| formula | method | internuclear separation of the reacting Co–C bond in the first reactant [Å] | Mayer bond index for the Co-C bond that reacts in the first reactant | q(Co) (Hirshfeld, reactant 1) [e] | bond distance d(H–N) (reactant 2, reacting bond) [Å] | Mayer bond order of the reacting H-N bond in the second reactant |
|---|---|---|---|---|---|---|
| gas-phase conversion of Co(CH2CHCH2)(CO)3 to Co(NH2NH)(CO)3 via protonolysis by N2H4 with release of CH3CHCH2 | ωB97X-D3(BJ) | 1.99 | 1.93 | -0.02 | 1.02 | 0.99 |